Simulation summary

Crystal & Space group & Case & Method & Remark & Result \\
\hline
Te2As2Se & - & sheet & HISS & - & computed widest gap near the Fermi level 1.426 eV; computed gap between filled and empty levels 1.426 eV \\
ZnInAsSe(11-20) slab & R3m & 4.2 Å thick film & HISS & - & ionization potential 6.17 eV \\
WPO$_{5}$ & C2/c & - & r²SCAN & - & lattice constant a 7.127 Å; lattice constant b 7.841 Å; lattice constant c 7.274 Å \\
BaCaBi & P4/nmm & - & PET-OMat-S (machine-learned potential) & - & elastic constant C44 10.16 GPa; Poisson's ratio (Hill average) 0.261; longitudinal speed of sound in a polycrystal 2.724 km/s; transverse speed of sound in a polycrystal 1.548 km/s; elastic Debye temperature 149.5 K \\
SnMoO$_{4}$ & I4$_{1}$md & tantalum incorporated on the molybdenum sublattice, 1-in-4 replacement & r2SCAN+D3(BJ) & not the ground state & spin polarisation near the Fermi level 87.71 %; net spin moment of the cell 6.993 μB; largest spin moment on one atom 1.666 μB \\
ordered LiMg$_{0.25}$Zn$_{0.25}$Cd$_{0.5}$As & I-42m & - & HSE & - & electron effective mass 0.10 m_e \\
Fe$_{3}$Si & P4/mmm & neutral silicon vacancy, iron-rich, 32 atoms/cell & optPBE-vdW & doubtful: it includes the strain energy of another functional's geometry & formation energy 2.10 eV \\
SrPd$_{2}$Sb & Pnma & - & GGA-PBEsol & - & elastic Debye temperature 225.3 K \\